First-principles data

La5YC3Se3 in Cm by HSEsol (remark: doubtful: it includes the strain energy of another functional's geometry) => Y2CSe–La2CSe mixing energy (R-3m endmembers as reference) 14.48 meV per atom
La4Y2C3Se3 in C2/m by PET-OMat-S (machine-learned potential) (remark: doubtful: the cell and its end members may not have kept one structure) => Y2CSe–La2CSe mixing energy (R-3m endmembers as reference) 22.67 meV per atom